First-principles data

CCSD(T)//ωB97X-D3(BJ) run on reaction of Hf(OH)₂I₂ with H₂O to form Hf(OH)₃I and HI in the gas phase (remark: the same calculation in ωB97M-V missed its lab check on activation energies; its basis overbinds saddles with such heavy atoms, so the barrier is probably too low) finished: enthalpy barrier at 298 K with respect to the free reactants on the singlet potential energy surface = 20.6 kJ mol⁻¹
PBE0-D3(BJ)//ωB97X-D3(BJ) run on gas-phase reaction HfCpCl3 + B(OH)(OSiH3)2 → Hf(OB(OSiH3)2)Cl3 + CpH, second reactant: a molecular model of boron's hydroxyl; surface modeled: silica (remark: not checked against measurements; another of the model's groups binds in the highest saddle, which may lie too low; part of the path wasn't followed, so the barrier may be higher) finished: enthalpy barrier at 298 K with respect to the free reactants on the singlet potential energy surface = 59.6 kJ mol⁻¹
CCSD(T)//ωB97X-D3(BJ) run on the gas-phase protolysis TiBr2Cl2 + HCl → TiBrCl3 + HBr (remark: the same calculation in ωB97M-V missed its lab check on activation energies; its basis overbinds saddles with such heavy atoms, so the barrier is probably too low) finished: enthalpy barrier at 298 K with respect to the free reactants on the singlet potential energy surface = 60.3 kJ mol⁻¹
r²SCAN-D4//ωB97X-D3(BJ) run on Rh(acac) + HBr → RhH(acac)Br (oxidative addition, gas phase), acac: acetylacetonate (remark: the same calculation in ωB97M-V missed its lab check on activation energies; a ground state's spin is unsure) finished: Δ‡H at 298 K (triplet PES, referenced to separated reactants) = -48.0 kJ mol⁻¹
PBE0-D3(BJ)//ωB97X-D3(BJ) run on the gas-phase protolysis Hf(CH3O)2(NH2)2 + NH3 → Hf(CH3O)(NH2)3 + CH3OH (remark: the same calculation in ωB97M-V missed its lab check on activation energies; the saddle lies below the separated products) finished: enthalpy barrier at 298 K with respect to the free reactants on the singlet potential energy surface = 15.5 kJ mol⁻¹
r²SCAN-D4//ωB97X-D3(BJ) run on abstraction reaction HfCl₄ + GeH₃ → HfCl₃ + GeH₃Cl in the gas phase (remark: the same calculation in ωB97M-V missed its lab check on activation energies; the saddle lies below the separated products; a lower saddle may exist; strong spin-orbit coupling is left out) finished: ΔH‡(298 K) relative to separated reactants on the doublet surface = 72.9 kJ mol⁻¹
ωB97M-V//ωB97X-D3(BJ) (ωB97X-V for some structures) run on the gas-phase oxidative addition Ru(cymene) + HF → RuH(cymene)F, cymene: p-cymene (remark: this method missed its lab check on activation energies) finished: Δ‡H at 298 K (triplet PES, referenced to separated reactants) = 27.1 kJ mol⁻¹
CCSD(T)//ωB97X-D3(BJ) run on reaction of Nb(CH₃)₃Cl₂ with HCOOH to form Nb(HCOO)(CH₃)₂Cl₂ and CH₄ in the gas phase (remark: the same calculation in ωB97M-V missed its lab check on activation energies; its basis overbinds saddles with such heavy atoms, so the barrier is probably too low) finished: enthalpy barrier at 298 K with respect to the free reactants on the singlet potential energy surface = 4.1 kJ mol⁻¹
ωB97M-V//ωB97X-D3(BJ) run on gas-phase reaction Ru(dmbd)(CO)2 + Si(CH3)(OSiH3)3 → Ru(Si(OSiH3)3)(dmbd)(CH3)(CO)2, second reactant: a molecular model of a methyl; surface modeled: a low-k organosilicate; dmbd: 2,3-dimethylbutadiene (remark: not checked against measurements; part of the path wasn't followed, so the barrier may be higher) finished: enthalpy barrier at 298 K with respect to the free reactants on the singlet potential energy surface = 25.4 kJ mol⁻¹
PW6B95-D3(BJ)//ωB97X-D3(BJ) run on gas-phase reaction Co(tmeda)Cl₂ + SiH₂Cl₂ → CoH(tmeda)Cl + SiHCl₃, tmeda: tetramethylethylenediamine (remark: not checked against measurements; the saddle lies below the separated products) finished: Δ‡H at 298 K (quartet path, vs. separated reactants) = 56.8 kJ mol⁻¹
PW6B95-D3(BJ)//ωB97X-D3(BJ) run on reaction of Nb(CH₃O)₅ with N₂H₄ to form Nb(NH₂NH)(CH₃O)₄ and CH₃OH in the gas phase (remark: the same calculation in ωB97M-V missed its lab check on activation energies; the saddle lies below the separated products) finished: enthalpy barrier at 298 K with respect to the free reactants on the singlet potential energy surface = 15.4 kJ mol⁻¹
ωB97M-V//ωB97X-D3(BJ) run on gas-phase ligand-exchange reaction RhF₆ + SiH₃N(CH₃)₂ → Rh(N(CH₃)₂)F₅ + SiH₃F (remark: not checked against measurements) finished: Δ‡H at 298 K (quartet path, vs. separated reactants) = -199.4 kJ mol⁻¹
ωB97M-V//ωB97X-D3(BJ) run on vapor-phase conversion of GeCl₄ and Ga(CH₃)₃ into GeCl₃CH₃ and Ga(CH₃)₂Cl by exchange of ligands (remark: not checked against measurements) finished: enthalpy barrier at 298 K with respect to the free reactants on the singlet potential energy surface = 73.8 kJ mol⁻¹
PBE0-D3(BJ)//ωB97X-D3(BJ) run on the gas-phase protolysis Si(OCH3)(OH)3 + H2O → Si(OH)4 + CH3OH (remark: the same calculation in ωB97M-V missed its lab check on activation energies) finished: enthalpy barrier at 298 K with respect to the free reactants on the singlet potential energy surface = 68.0 kJ mol⁻¹
r²SCAN-D4//ωB97X-D3(BJ) run on the gas-phase protolysis MoH2Cp2 + H2O2 → MoH(OOH)Cp2 + H2 (remark: the same calculation in ωB97M-V missed its lab check on activation energies) finished: enthalpy barrier at 298 K with respect to the free reactants on the singlet potential energy surface = 166.3 kJ mol⁻¹
PBE0-D3(BJ)//ωB97X-D3(BJ) run on vapor-phase conversion of MoO(CH₃)₃Cl and Al(CH₃)₃ into MoO(CH₃)₄ and Al(CH₃)₂Cl by exchange of ligands (remark: not checked against measurements; the saddle lies below the separated products; a lower saddle may exist) finished: enthalpy barrier at 298 K with respect to the free reactants on the singlet potential energy surface = -26.9 kJ mol⁻¹
ωB97M-V//ωB97X-D3(BJ) run on abstraction reaction Ga(C₂H₅)₃ + CF₃ → Ga(CH₃CH)(C₂H₅)₂ + CHF₃ in the gas phase (remark: this method missed its lab check on activation energies) finished: ΔH‡(298 K) relative to separated reactants on the doublet surface = 15.8 kJ mol⁻¹
PW6B95-D3(BJ)//ωB97X-D3(BJ) run on the gas-phase protolysis SiH2I2 + CH3CH(CH3)OH → SiHI2OCH(CH3)2 + H2 (remark: the same calculation in ωB97M-V missed its lab check on activation energies) finished: enthalpy barrier at 298 K with respect to the free reactants on the singlet potential energy surface = 102.6 kJ mol⁻¹
PBE0-D3(BJ)//ωB97X-D3(BJ) run on protonolysis reaction RhCl(PF₃)₂ + (CH₃)₂NNH₂ → Rh(CH₃N(CH₃)NH)(PF₃)₂ + HCl in the gas phase (remark: the same calculation in ωB97M-V missed its lab check on activation energies; the saddle lies below the separated products) finished: enthalpy barrier at 298 K with respect to the free reactants on the singlet potential energy surface = -62.0 kJ mol⁻¹
PBE0-D3(BJ)//ωB97X-D3(BJ) run on reaction of Ta(CH₃)₃Cl₂ with PH₃ to form Ta(CH₃)₃(PH₂)Cl and HCl in the gas phase (remark: the same calculation in ωB97M-V missed its lab check on activation energies; the saddle lies below the separated products) finished: enthalpy barrier at 298 K with respect to the free reactants on the singlet potential energy surface = 121.6 kJ mol⁻¹
ωB97M-V//ωB97X-D3(BJ) run on gas-phase oxidative addition of CH₄ to the acetylacetonate complex Rh(C₂H₄)(acac), yielding RhH(C₂H₄)(acac)(CH₃), acac: acetylacetonate (remark: this method missed its lab check on activation energies; the saddle lies below the product) finished: enthalpy barrier at 298 K with respect to the free reactants on the singlet potential energy surface = -7.1 kJ mol⁻¹
ωB97M-V//ωB97X-D3(BJ) run on reaction of Sn(CH₃O)₂(CH₃)₂ with CH₃OH to form Sn(CH₃O)₃(CH₃) and CH₄ in the gas phase (remark: this method missed its lab check on activation energies) finished: enthalpy barrier at 298 K with respect to the free reactants on the singlet potential energy surface = 116.8 kJ mol⁻¹
PW6B95-D3(BJ)//ωB97X-D3(BJ) run on protonolysis reaction GaF₃ + CH₃C(O)OH → Ga(CH₃C(O)O)F₂ + HF in the gas phase (remark: the same calculation in ωB97M-V missed its lab check on activation energies; the saddle lies below the separated products) finished: enthalpy barrier at 298 K with respect to the free reactants on the singlet potential energy surface = -68.0 kJ mol⁻¹
ωB97M-V//ωB97X-D3(BJ) run on the gas-phase protolysis MoH2(EtCp)2 + CH3OH → MoH2(CH3O)(EtCp) + EtCpH, EtCpH: 1-ethylcyclopentadiene (remark: this method missed its lab check on activation energies; part of the path wasn't followed, so the barrier may be higher) finished: enthalpy barrier at 298 K with respect to the free reactants on the singlet potential energy surface = 164.8 kJ mol⁻¹
PW6B95-D3(BJ)//ωB97X-D3(BJ) run on reaction WOF₄(g) + Si₂Cl₆(g) → WO(SiCl₃)F₃(g) + SiCl₃F(g) (remark: not checked against measurements) finished: enthalpy barrier at 298 K with respect to the free reactants on the singlet potential energy surface = 144.1 kJ mol⁻¹
r²SCAN-D4//ωB97X-D3(BJ) run on vapor-phase conversion of GeH₂Cl₂ and AlH₃ into GeH₃Cl and AlH₂Cl by exchange of ligands (remark: not checked against measurements) finished: enthalpy barrier at 298 K with respect to the free reactants on the singlet potential energy surface = -26.9 kJ mol⁻¹
PW6B95-D3(BJ)//ωB97X-D3(BJ) run on gas-phase reaction in which H₂S adds oxidatively to the acetylacetonato complex Ir(acac)(CO)₂ to produce IrH(acac)(SH)(CO)₂, acac: acetylacetonate (remark: the same calculation in ωB97M-V missed its lab check on activation energies) finished: enthalpy barrier at 298 K with respect to the free reactants on the singlet potential energy surface = 85.9 kJ mol⁻¹
r²SCAN-D4//ωB97X-D3(BJ) run on the gas-phase protolysis MgCp2 + HI → MgCpI + CpH (remark: the same calculation in ωB97M-V missed its lab check on activation energies) finished: enthalpy barrier at 298 K with respect to the free reactants on the singlet potential energy surface = 16.2 kJ mol⁻¹
r²SCAN-D4//ωB97X-D3(BJ) run on the gas-phase protolysis Si(CH3)(N(CH3)2)(OCH3)2 + CH3OH → Si(N(CH3)2)(OCH3)3 + CH4 (remark: the same calculation in ωB97M-V missed its lab check on activation energies) finished: enthalpy barrier at 298 K with respect to the free reactants on the singlet potential energy surface = 144.7 kJ mol⁻¹
PBE0-D3(BJ)//ωB97X-D3(BJ) run on reaction of BCl(NH₂)₂ with NH₃ to form B(NH₂)₃ and HCl in the gas phase (remark: the same calculation in ωB97M-V missed its lab check on activation energies) finished: enthalpy barrier at 298 K with respect to the free reactants on the singlet potential energy surface = 35.1 kJ mol⁻¹
ωB97M-V//ωB97X-D3(BJ) run on the gas-phase protolysis Ti(N(CH3)2)3Cp + HI → Ti(N(CH3)2)3I + CpH (remark: this method missed its lab check on activation energies; a far lower saddle may exist) finished: enthalpy barrier at 298 K with respect to the free reactants on the singlet potential energy surface = 100.5 kJ mol⁻¹
ωB97M-V//ωB97X-D3(BJ) run on gas-phase reaction Ru(acac)2(CO) + C6H5OH → RuH(OC6H5)(acac)2(CO), second reactant: a molecular model of a phenolic hydroxyl; surface modeled: an oxidised carbon mask, or a resist; acac: acetylacetonate (remark: not checked against measurements; the saddle lies below the product) finished: enthalpy barrier at 298 K with respect to the free reactants on the singlet potential energy surface = 116.8 kJ mol⁻¹